DFT results

We ran HSE06 on r²SCAN+rVV10 geometries on a free-standing (100) film of 6 cation layers cut from monoclinic (P21/c) Hf0.5Zr0.5O2 (Hf and Zr in alternate planes, with 1 × (O replaced by NH) on each face per 27 Å² cell) (remark: not checked against measurements; sensitive to the arrangement of H; the k-mesh can miss a band edge) and found that its ionisation energy (mean of both faces) is 6.81 eV, its electron affinity (mean of both faces) is 1.67 eV and its computed band gap (counting any surface states) is 5.2 eV.
When a freestanding HfO2 membrane with (001) faces and 2 cation layers, derived from the tetragonal P42/nmc polymorph (Miller indices refer to a 3.6 × 3.6 × 5.2 Å cell, 2 O per 25 Å² cell on each surface replaced by 2 F each) is calculated with HSE06 on r²SCAN+rVV10 geometries (remark: not checked against measurements; the film left that phase as it relaxed, and what it became depends on the search; the k-mesh can miss a band edge), the ionisation energy (mean of both faces) is 8.89 eV, the electron affinity (mean of both faces) is 2.31 eV and the computed band gap (counting any surface states) is 6.6 eV.